Al1 B1 Ir2 Y1 (space group Cmcm) | r2SCAN meta-GGA | interband ε2 (0.5 eV): 55 | interband ε2 (0.75 eV): 37 | interband ε2 (1 eV): 21 | interband ε2 (1.25 eV): 22 | interband ε2 (1.5 eV): 23 | interband ε2 (2 eV): 16
In2 Sc1 Y1 (space group Fm3̄m) | r2SCAN meta-GGA | interband ε2 (0.5 eV): 26 | interband ε2 (0.75 eV): 24 | interband ε2 (1 eV): 40 | interband ε2 (1.25 eV): 41 | interband ε2 (1.5 eV): 31 | interband ε2 (2 eV): 23
Y2IrCu (space group P21/m) | r2SCAN meta-GGA | interband ε2 (0.5 eV): 58 | interband ε2 (0.75 eV): 34 | interband ε2 (1 eV): 32 | interband ε2 (1.25 eV): 27 | interband ε2 (1.5 eV): 21 | interband ε2 (2 eV): 16
Ag1 Ca2 Sn3 (space group Cm) | r2SCAN meta-GGA | interband ε2 (3 eV): 14 | interband ε2 (5 eV): 4.6